Computed values

formula & system & method & remark & mean segregation energy per solute atom (segregated state minus most stable site in bulk NiAl) [eV] \\
\hline
C-decorated 52.2° Σ75 (3 $\bar{4}$ 0)/(2 $\bar{1}$1 10) asymmetric GB of CsCl-structured NiAl & lowest arrangement found, 3.25 solute atoms per nm² & RPBE & not checked against measurements; the solute changed the boundary's structure & -1.65 \\